Na6WP4 [P63mc], S substituting for P (7-fold site), 1 in 16 by PBEsol -> substitution energy E_sub -0.81 eV
cubic Cu3AsS4 [P-43m, No. 215], Si dopant on an As site, 1 out of 4 by PET-MAD-S 1.6 (machine-learned potential) -> substitution energy E_sub -2.13 eV
MoSCl3 [P-1], As substituting for S, 1 in 8 by N12 (remark: doubtful: it includes the strain energy of another functional's geometry) -> substitution energy E_sub 0.13 eV
hexagonal TaW3S2Se6 [P-6m2, No. 187], As dopant on a Se site (site 1 of 3), 1 out of 18 by HSE06+D3(BJ) -> substitution energy E_sub 1.85 eV
rhombohedral Mg2YCu2Ge2 [R-3m, No. 166], Si dopant on a Ge site, 1 out of 14 by r2SCAN -> substitution energy E_sub 0.02 eV
hexagonal CoWP2 [P63/mmc, No. 194], Cu dopant on a Co site, 1 out of 8 by SCAN (remark: doubtful: it includes the strain energy of another functional's geometry) -> substitution energy E_sub 1.18 eV
monoclinic ordered GaP0.25As0.75 [Pm, No. 6], Ge dopant on an As site (site 5 of 6), 1 out of 12 by LDA (remark: doubtful: it includes the strain energy of another functional's geometry) -> substitution energy E_sub 1.12 eV
tetragonal MgGa2SiN4 [I-42m, No. 121], Cd dopant on a Ga site, 1 out of 10 by LDA (remark: doubtful: it includes the strain energy of another functional's geometry) -> substitution energy E_sub 3.89 eV
monoclinic RbKCuAs [P21/m, No. 11], Ca dopant on a Rb site, 1 out of 8 by HSE06 (remark: doubtful: it includes the strain energy of another functional's geometry) -> substitution energy E_sub 0.78 eV
cubic CaAgZn4 [F-43m, No. 216], Sc dopant on a Ca site, 1 out of 4 by r2SCAN (remark: doubtful) -> substitution energy E_sub -0.23 eV
orthorhombic Sr2Mn2O5 [Pbam, No. 55], Pb dopant on a Mn site, 1 out of 8 by PBEsol (remark: not the ground state) -> substitution energy E_sub 2.58 eV
MgAl2GeN4 [Pm], S substituting for N (next to 1 Al, 1 Ge and 2 Mg), 1 in 16 by r²SCAN+D3(BJ)-ATM -> substitution energy E_sub 2.74 eV